Computed values

## YRuAl11 [C2/m], Sc substituting for Y, 1 in 4
SOGGA results
remark: doubtful: it includes the strain energy of another functional's geometry
substitution energy: 0.77 eV

## CrIr₅ [Amm2]
hybrid DFT (HSE06) results
D(E) averaged from about 0.4 eV below to about 0.4 eV above EF: 0.680 states/eV per atom

## RuRhNi₂ [I4̄m2], (100) facet, 7.2 Å thick film
DFT (r2SCAN) results
D(E) averaged from about 0.2 eV below to about 0.2 eV above EF: 1.684 states/eV per atom

## ordered InP₀.₂As₀.₂Sb₀.₆ [Imm2], neutral V_Sb (site 1 of 3), vs. pure elements, 30 atoms/cell
hybrid DFT (HSE06) results
remark: doubtful: it includes the strain energy of another functional's geometry
formation enthalpy: 2.67 eV